Calculated properties

1. surface reaction Al(CH3)2* + ScBr3* ⟶ Al(CH3)2Br* + ScBr2* on the Al/Sc-terminated Al3Sc(111) slab: harmonic transition-state theory on r2SCAN+rVV10//rev-vdW-DF2 (remark: the same calculation in rev-vdW-DF2 missed its lab check on barriers; the saddle is only one stage's, and another may be higher; a lower path, on which other bonds change too, may exist; DFT didn't follow the whole path) log10 of the forward rate constant in site⁻¹ s⁻¹ at 200 °C and unit coverages 0.0, log10 of the forward rate constant in site⁻¹ s⁻¹ at 300 °C and unit coverages 2.1, log10 of the forward rate constant in site⁻¹ s⁻¹ at 400 °C and unit coverages 3.6, log10 of the reverse rate coefficient in s⁻¹ per surface site at 300 °C, for unit coverages of the reacting species 10.4
2. the gas-phase reaction OCHNCO → HCO + NCO: rev-vdW-DF2//PBE0-D3(BJ) (remark: not checked against measurements) 298 K enthalpy of reaction 394.6 kJ mol⁻¹
3. m-hafnia, vacancy–vacancy defect pair (V_{O}–V_{O}), minimum-energy configuration at every charge state: HSE06 (remark: the pair may not be bound; the supercell may bias an open shell's anisotropy; not checked against measurements) lowest principal value of the defect elastic dipole, q = +3, Fermi energy at the valence-band maximum (expansion positive) -6.8 eV, intermediate principal value of the force dipole tensor (elastic dipole, positive for dilation of the crystal) in the +3 charge state, EF at the valence band top 4.2 eV, maximum eigenvalue of the elastic dipole tensor Pij for q = +3 and EF = E_VBM (positive = expansive) 6.9 eV
4. the gas-phase reaction Ta(NtBu)(NH2)3 → Ta(NtBu)(NH2)2 + NH2: PBE0-D3(BJ) reactant Ta-N distance to the leaving group 1.991 angstrom, total Wiberg-Mayer bond index to the leaving ligand 0.99, reciprocal of the compliance constant of the bond that breaks 342 N/m, Bader fragment charge of the leaving ligand before dissociation -0.58 e, unrelaxed electronic dissociation energy 457 kJ mol⁻¹
5. cluster of 3 Re atoms on the bare (0001) surface of α-Al2O3, most stable isomer not lying flat on the surface: r2SCAN+rVV10 smallest Re-Re separation within the cluster 2.21 angstrom, d_min(O_surf) 2.07 angstrom, net Bader charge of the cluster -0.04 e, cluster net spin magnetic moment from Hirshfeld analysis 1.0 Bohr magnetons, cluster–substrate binding energy excluding the relaxation of the detached cluster (positive = bound) 5.33 eV
6. an isolated pair of neutral Te and La atoms, lowest electronic state found, head-on collision, by centre-of-mass energy: scalar-relativistic r2SCAN (remark: not checked against measurements; r2SCAN's free La atom has a configuration that isn't the lowest in CCSD(T)) distance of closest approach at 1 eV 2.124 angstrom, distance of closest approach at 3 eV 2.056 angstrom, distance of closest approach at 10 eV 1.895 angstrom, distance of closest approach at 30 eV 1.650 angstrom, distance of closest approach at 100 eV 1.320 angstrom
7. gas-phase reaction Al(CH3CH(CH3)O)Cl2 → Al(CH3CH(CH3)O)Cl + Cl: rev-vdW-DF2//PBE0-D3(BJ) (remark: not checked against measurements) 298 K enthalpy of reaction 468.4 kJ mol⁻¹
8. Si(111), with one Cl on each top Si atom, recoil ejection of SiCl from the surface, kick 50° from the outward normal at a random open azimuth to the group SiCl as a whole, which has 3 Si-Si bonds to the surface and whose Si lies 2.06 Å below the highest atom, 1.15 nm² cell at 0 K: r2SCAN molecular dynamics (remark: not checked against measurements) estimated final outward KE of escaped SiCl following a recoil of 8.811 eV 0.37 eV, estimated final outward KE of escaped SiCl following a recoil of 9.813 eV 0.73 eV, estimated final outward KE of escaped SiCl following a recoil of 13.84 eV 2.44 eV
9. non-crystalline InGaZnO4 formed by cooling at 3 kelvin per picosecond, In atom (with a share of the trapped electrons; neighbours O at 2.17, 2.20 and 2.31 Å; nearest metal In at 3.01 Å; 1.66 Å from the defect) at an O vacancy (charge 0; the missing O was bonded to 3 In; nearest metals In at 1.7 Å, In at 2.1 Å, In at 2.4 Å, Ga at 2.9 Å and Ga at 3.5 Å): r²SCAN (remark: a learned potential made the glass) number of s electrons gained within the atom's sphere on introducing the defect 0.23
10. saddle point for the gas-phase SiH3N(CH3)2 + SiH2Cl2 → CH3N(CH3)SiH2SiHCl2 + H2 silylation reaction, reaction path with 2S+1 = 1: ωB97X-D3(BJ) unsigned imaginary frequency νi 1135 1/cm, Si–H bond length (additional bond between the reactants) 1.75 angstrom, Si–H Mayer BO (additional inter-reactant bond) 0.19, q_Hirshfeld (first reactant fragment) 0.07 e
11. polar orthorhombic (Pca2_1) Hf0.5Zr0.5O2, La on 6.25% of cation sites, Ti on 3.12% of cation sites, compensating O vacancies on 1.56% of O sites, zero stress, one Zr15Hf14La2TiO63 special quasirandom structure (SQS): HSE06 (remark: not checked against measurements) ε∞ (mean) 4.55
12. methyl-terminated amorphous SiO2 with residual OH (2.8 Si-CH3 and 1.4 OH per nm²), a model of SiOCH, reaction C4H10O3P* + H2O → BuPO3H2 + OH* at a full inhibitor layer of butylphosphonic acid (bound by BuPO3H2 + OH* → PC4H10O3* + H2O; 0.7 per nm²), slab cell with a surface area of 1.45 nm²: ωB97M-V//r2SCAN+rVV10 (remark: r2SCAN+rVV10 missed its lab check on layers' densities and losses; one patch of a glass that a learned potential made; the slab may have a lower form) ΔE_rxn (separated reactants → separated products) 0.69 eV
13. gaseous SnCl2I2, name: dichlorodiiodotin: ωB97X-D3(BJ) ZPE 0.106 eV, lowest harmonic wavenumber ν̃_min 55 1/cm, harmonic wavenumber of the highest-frequency mode 406 1/cm
14. amorphous In-Ga-Zn oxide (In:Ga:Zn = 1:1:2), 90 O atoms, defect-free, quenched sample 4: HSE06 on r2SCAN geometries (remark: such values missed their lab check; a learned potential made the glass) avg. ¹⁷O QCC magnitude (C_Q, all sites) 3.69 MHz, site-averaged magnitude of the ¹⁷O NMR quadrupolar coupling C_Q (37 sites with 3 metal atoms in the first coordination shell) 4.72 MHz, site-averaged magnitude of the ¹⁷O NMR quadrupolar coupling C_Q (53 sites with 4 metal atoms in the first coordination shell) 2.97 MHz
15. amorphous indium gallium zinc oxide with an atomic ratio of In:Ga:Zn = 4:2:3, In atom (bonded to 5 O; to 6 O without the defect; 2.31 Å from the defect) at an O vacancy (charge +2; the missing O was bonded to 2 In and 2 Ga; nearest metals Ga at 2.3 Å, In at 2.3 Å, Ga at 2.6 Å, In at 2.6 Å and In at 3.4 Å): r²SCAN (remark: such values missed their lab check, which had only other elements; a learned potential made the glass) QCC C_Q for In-115 -100 MHz, η (EFG) 0.28
16. elementary step Ru(CO)3* + * → Ru(CO)2* + CO* on Ru(10-15): r2SCAN+rVV10//rev-vdW-DF2 (remark: this method puts whole depositions too far uphill) energy change of the surface reaction, each species adsorbed on its own -0.32 eV